Simulation summary

Ga dangling bond (backed by three As) with Mg in place of the Ga near the interface of Al2O3 on In0.5Ga0.5As(110), d = 0.8 Å from interface 2 into In0.5Ga0.5As, lower In0.5Ga0.5As(110)/Al2O3 interface
functional: HSE06
remark: one site in one model; shallow levels aren't counted
sole stable charge state within the In0.5Ga0.5As band gap: 0.00 e

near-interface V_As in a pseudomorphic In0.5Al0.5As/In0.5Ga0.5As(001) heterostructure, 8.1 Å deep in In0.5Al0.5As from interface 2, site coordinated by 2 Al and 2 In
functional: HISS
remark: one site in one model; shallow levels aren't counted
sole stable charge state within the In0.5Ga0.5As band gap: 1 e